Computed values

compound; symmetry; method; remark; mixing enthalpy with respect to C2/m HfTeSe4 and C2/m HfTeS4 [meV/atom]
HfTeSe2S2; #2; DFT (LDA); doubtful: it includes the strain energy of another functional's geometry; 3.689